Within r2SCAN+U, Co2CuRb4O7 in P-1, #2 is found to have a hole effective mass at 2° from [011] of 3.9 mₑ. MnNa2Se3 in C2/m, #12 was studied in r²SCAN, where its effective hole mass parallel to a equals 0.72 mₑ, its effective mass of holes in the b direction equals 0.74 mₑ and its mh* (⊥ ab plane) equals 6.1 mₑ.